First-principles data

AsNiZr$_2$ [Pmmn, no. 59] was studied in DFT-r2SCAN, where its density equals 7.45 g/cm³, its energy above competing phases equals 5 meV/atom, its cohesive energy equals 5.65 eV/atom and its states at Fermi level equals 0.56 per eV per atom. 1T-HfS2 [P-3m1] was studied in r²SCAN+D4, where its formation energy equals -1.81 eV per atom. KMo$_4$N$_3$O$_3$ [P$\bar{4}$m2, no. 115] was studied in DFT-PBE, where its net magnetic moment equals 0.00 μB per atom. Within DFT-PBE, CaCs$_2$Pt$_2$ [Ibam, no. 72] is found to have a volume of 39.8 Å³ per atom. Ni$_5$Np [P6/mmm, no. 191] was studied in DFT-r2SCAN, where its volume equals 13.3 Å³ per atom. Cs3Bi2Cl9 [P-3m1] was studied in r²SCAN with spin-orbit coupling, where its spin splitting at the valence edge in r2SCAN equals 0.000 meV, its Rashba coefficient of the valence edge in r2SCAN equals 0.00 eV Å, its spin splitting at the conduction edge in r2SCAN equals 0.000 meV, its Rashba coefficient of the conduction edge in r2SCAN equals 0.00 eV Å and its valley splitting of the valence edge in r2SCAN equals 0.000 meV. In$_2$Po$_2$Te [Imm2, no. 44] was studied in r²SCAN+rVV10, where its net magnetic moment equals 0.00 μB per atom. Within DFT-PBE, cubic Laves phase Au$_2$Na is found to have a net magnetic moment of 0.00 μB per atom. Within r²SCAN+rVV10, CrIBr2 [C2/m] is found to have a density of 4.82 g/cm³, an energy above competing phases of 3 meV/atom and a cohesive energy of 2.97 eV/atom. Fe(OH)$_2$Cl·H$_2$O [P1, no. 1] was studied in r²SCAN+rVV10, where its largest atomic moment equals 3.90 μB, its magnetisation equals 0.00 T and its lead of parallel spins over the best other order equals -18 meV per magnetic atom. Cr$_2$O$_6$V [Fdd2, no. 43] was studied in r²SCAN+U, where its net magnetic moment equals 0.56 μB per atom. BiCsF$_6$Pb [P$\bar{1}$, no. 2] (nonmagnetic calculation) was studied in DFT-r2SCAN, where its density equals 6.37 g/cm³ and its cohesive energy equals 3.89 eV/atom.